First-principles data

Within optB88-vdW//rev-vdW-DF2, the reaction AlH3Cl* + TaCl4* → TaHCl4* + AlH2Cl* on the Al-terminated Al3Ta(110) surface (remark: the same calculation in rev-vdW-DF2 missed its lab check; the program warned about an electronic state; a lower path, on which other bonds change too, may exist) is found to have an Ea relative to separately adsorbed reactants of 0.91 eV.
Slip by 1/2[1-10] on (111) in C (space group Fd-3m) (in the shuffle set, with 10×10²⁰ free holes per cm³) was studied in LDA on r2SCAN geometries (remark: not checked against measurements), where its unstable SFE with out-of-plane relaxation only equals 9818 mJ/m².
the gas-phase reaction SiI(NMe2)3 → Si(NMe2)3 + I was studied in ωB97M(2)//PBE0-D3(BJ), where its bond dissociation enthalpy at 298 K equals 349.8 kJ mol⁻¹.
Sn on Sb's site at the intrinsic stacking fault on (111) in AlSb (space group F-43m) (charge -1, relative to its site in the bulk on the polar fault's lower-energy side) was studied in r2SCAN (VASP) (remark: not checked against measurements; uncertain by about 0.005 eV from the potential step across the fault), where its relative defect energy ΔE at a hexagonal (h) site 0.5 Å from the fault mid-plane towards the anion-polar face equals 0.009 eV, its site energy at 3.1 Å from the fault center toward the cation face (hexagonal stacking) equals 0.006 eV, its segregation energy E_seg (negative if favorable) in locally cubic stacking, 4.0 Å from the fault center on the anion-face side equals 0.005 eV and its segregation energy E_seg (negative if favorable) in locally cubic stacking, 11.2 Å from the fault center on the anion-face side equals -0.001 eV.